Simulation summary

Formula & Space group & System & Method & Remark & Result \\
\hline
ordered InAs$_{0.75}$Sb$_{0.25}$ & Amm2 & -4.5% equibiaxial strain in (001), other strain components zero & PBEsol+D3 & - & strain energy E$_{s}$ 49.89 meV per atom; average in-plane stress (tensile positive) -6.616 GPa \\
ordered InGa$_{0.5}$Al$_{0.5}$O$_{3}$ & Cm & (001) plane strained biaxially by -3% & MACE-MPA-0+D3(BJ) (machine-learned potential) & - & strain energy E$_{s}$ 13.74 meV per atom; average in-plane stress (tensile positive) -6.327 GPa \\
ordered Ba$_{0.5}$Sr$_{0.5}$HfO$_{3}$ & I$\bar{4}$2m & (110) plane strained biaxially by +1% & PET-OMAD-S (machine-learned potential) & - & strain energy E$_{s}$ 3.064 meV per atom; average in-plane stress (tensile positive) 3.476 GPa \\
PtGe2 & Pnnm & -1% biaxial strain in the (001) plane & PET-MAD-S 1.6 (machine-learned potential) & - & strain energy E$_{s}$ 1.555 meV per atom; average in-plane stress (tensile positive) -1.227 GPa \\
ordered Ba$_{0.5}$Sr$_{0.5}$ZrO$_{3}$ & P4/mmm & (001) plane strained biaxially by -0.75% & PET-OMAD-S+D3(BJ) (machine-learned potential) & - & strain energy E$_{s}$ 1.923 meV per atom; average in-plane stress (tensile positive) -2.957 GPa \\
SnWO$_{5}$ & Pmn2$_{1}$ & under uniaxial strain of +0.8% in the [001] direction & PET-OMAD-S (machine-learned potential) & - & strain energy E$_{s}$ 0.398 meV per atom; uniaxial tensile stress (negative in compression) 1.116 GPa \\
Nb4AsP3 & C2 & +3% uniaxial strain along [010] & PET-OMAD-S (machine-learned potential) & - & strain energy E$_{s}$ 6.674 meV per atom; uniaxial tensile stress (negative in compression) 4.420 GPa \\
CdZnGa4O8 & F-43m & -1.2% uniaxial strain along [110] & MACE-MPA-0+D3(BJ) (machine-learned potential) & - & strain energy E$_{s}$ 0.856 meV per atom; uniaxial tensile stress (negative in compression) -2.056 GPa \\
A15 Nb$_{3}$Pt & Pm$\bar{3}$n & (111) plane strained biaxially by +3% & PET-OMAD-S (machine-learned potential) & - & strain energy E$_{s}$ 22.39 meV per atom; average in-plane stress (tensile positive) 6.907 GPa \\
TiO2-II & Pbcn & -1% uniaxial strain along [001] & Buckingham (force field) & - & strain energy E$_{s}$ 0.854 meV per atom; uniaxial tensile stress (negative in compression) -2.740 GPa \\
ordered In$_{0.5}$Ga$_{0.5}$Se & R3m & (0001) plane strained biaxially by +3% & PET-OMat-S+D3(BJ) (machine-learned potential) & - & strain energy E$_{s}$ 12.63 meV per atom; average in-plane stress (tensile positive) 2.392 GPa \\
GaAl$_{2}$N$_{3}$ & Cmc2$_{1}$ & (001) plane strained biaxially by -1.6% & MACE-MPA-0 (machine-learned potential) & - & strain energy E$_{s}$ 7.792 meV per atom; average in-plane stress (tensile positive) -7.323 GPa \\
WS2 & P63/mmc & +2% uniaxial strain along [11-20] & LDA & - & strain energy E$_{s}$ 4.919 meV per atom; uniaxial tensile stress (negative in compression) 4.621 GPa \\
Hf$_{2}$TiVO$_{8}$ & Cm & +2% equibiaxial strain in (100), other strain components zero & r²SCAN & doubtful & strain energy E$_{s}$ 12.24 meV per atom \\
ordered Cd$_{0.5}$Hg$_{0.5}$Se & P3m1 & +1% equibiaxial strain in (0001), other strain components zero & GGA-PBE & - & strain energy E$_{s}$ 1.789 meV per atom; average in-plane stress (tensile positive) 0.952 GPa \\
W$_{6}$Mo & Fmmm & under uniaxial strain of +1.5% in the [010] direction & GFN1-xTB (tight binding) & - & strain energy E$_{s}$ 3.431 meV per atom; uniaxial tensile stress (negative in compression) 4.540 GPa \\
WNb$_{3}$S$_{8}$ & P$\bar{6}$m2 & (0001) plane strained biaxially by -1% & PBE+D3(BJ) & - & strain energy E$_{s}$ 3.263 meV per atom; average in-plane stress (tensile positive) -2.604 GPa \\
Y3AlO6 & R3 & +1.6% biaxial strain in the (0001) plane, other dimensions held & CHGNet 0.3.0 (machine-learned potential) & - & strain energy E$_{s}$ 7.816 meV per atom; average in-plane stress (tensile positive) 5.952 GPa \\
ordered PbZr$_{0.5}$Ti$_{0.5}$O$_{3}$ & Amm2 & under uniaxial strain of +2% in the [010] direction & PET-OMat-S (machine-learned potential) & - & strain energy E$_{s}$ 2.319 meV per atom; uniaxial tensile stress (negative in compression) 2.690 GPa \\
GeSe & - & nanosheet, biaxially strained in plane by -3% & GGA-PBEsol & - & strain energy E$_{s}$ 19.43 meV per atom; mean in-plane 2D stress (positive = tensile) -2.702 N/m \\
beta-FeSO$_{4}$ & - & under uniaxial strain of +2% in the [001] direction & MACE-MPA-0 (machine-learned potential) & - & strain energy E$_{s}$ 0.882 meV per atom; uniaxial tensile stress (negative in compression) 1.117 GPa \\
ordered NbAs$_{0.5}$P$_{0.5}$ & Imm2 & (001) plane strained biaxially by +1.6% & GGA-PBEsol & - & strain energy E$_{s}$ 8.847 meV per atom; average in-plane stress (tensile positive) 5.573 GPa \\
InScAl$_{2}$O$_{6}$ & P2$_{1}$/c & (001) plane strained biaxially by +0.5% & GGA-PBE & - & strain energy E$_{s}$ 0.421 meV per atom; average in-plane stress (tensile positive) 1.198 GPa \\
Mg2ZnO3 & P-3m1 & +2.4% biaxial strain in the (0001) plane & GGA-PBEsol & - & strain energy E$_{s}$ 11.89 meV per atom; average in-plane stress (tensile positive) 8.069 GPa \\
HfSnO4 & Cmmm & -1.5% biaxial strain in the (001) plane & LDA & - & strain energy E$_{s}$ 6.138 meV per atom; average in-plane stress (tensile positive) -5.451 GPa \\
rock salt LaN & - & shear strain of +4.5% between the [110] and [001] directions & GGA-PBEsol & - & strain energy E$_{s}$ 8.007 meV per atom; τ 3.157 GPa \\
ordered Zr$_{0.5}$Ti$_{0.5}$Si$_{2}$ & F222 & under uniaxial strain of +3% in the [001] direction, other dimensions fixed & PET-MAD-S 1.6 (machine-learned potential) & - & strain energy E$_{s}$ 11.42 meV per atom; uniaxial tensile stress (negative in compression) 7.608 GPa \\
ordered MoS$_{1.5}$Te$_{0.5}$ & P3m1 & under uniaxial strain of +3% in the [0001] direction & PET-OMAD-S+D3(BJ) (machine-learned potential) & - & strain energy E$_{s}$ 4.003 meV per atom; uniaxial tensile stress (negative in compression) 2.305 GPa \\
GaB$_{4}$N$_{3}$P$_{2}$ & R3m & +3% equibiaxial strain in (0001), other strain components zero & GFN1-xTB (tight binding) & - & strain energy E$_{s}$ 22.68 meV per atom; average in-plane stress (tensile positive) 11.85 GPa \\
SiO2 & C2 & -3% uniaxial strain along [010] & non-SCC DFTB (tight binding) & - & strain energy E$_{s}$ 3.441 meV per atom; uniaxial tensile stress (negative in compression) -2.203 GPa \\
GeSi$_{7}$C$_{7}$Sn & P3m1 & under uniaxial strain of -0.5% in the [0001] direction & MACE-MPA-0 (machine-learned potential) & - & strain energy E$_{s}$ 0.220 meV per atom; uniaxial tensile stress (negative in compression) -1.154 GPa \\
CoAg$_{2}$Cu & Pmm2 & (001) plane strained biaxially by -1.5% & EAM (force field) & - & strain energy E$_{s}$ 3.189 meV per atom; average in-plane stress (tensile positive) -2.353 GPa \\